{"formula": "InGaZnO₄ (amorphous)", "case": "O atom (bonded to 1 In, 1 Ga and 1 Zn; 3.73 Å from the defect) at interstitial H (charge +1; as a hydroxyl; nearest metals Ga at 2.4 Å, Zn at 2.4 Å, Zn at 2.5 Å, Zn at 2.8 Å and Ga at 2.9 Å)", "xc": "LAK on r2SCAN geometries", "remark": "such values missed their lab check; a learned potential made the glass", "quadrupole coupling C_Q of ¹⁷O [MHz]": -2.85}